(100)-oriented InAgKCl6 surface (C2, No. 5), 6.9 Å film by r2SCAN => DOS near EF (about ±0.2 eV) 0.608 states/eV per atom